Calculated properties

crystal  symmetry  method  intrinsic electrical conductivity divided by the relaxation time at 300 K [×10¹⁸ per Ω m s]  intrinsic electrical conductivity divided by the relaxation time at 600 K [×10¹⁸ per Ω m s]  intrinsic electrical conductivity divided by the relaxation time at 900 K [×10¹⁸ per Ω m s]
Mo2TiSe4S2  #156  HSE06 with spin–orbit coupling  1.3  3.9  7.2